Computed values

## In diffusion along the Σ7 (21-30)[0001] symmetric tilt grain boundary in hcp Ru
RPBE results
remark: the same calculation in r2SCAN missed its lab check; may depend on the cell's width
migration barrier of the pair of substitutional In and a vacancy on Ru sites (along [4-510]): 3.38 eV
migration barrier of the In interstitial or interstitialcy (along [4-510]): 3.91 eV